hybrid DFT (HSE06) predicts that Sr2TmRuO6 (P21/c) (remark: 4f levels left out) has a calculated minimum direct energy gap of 2.50 eV.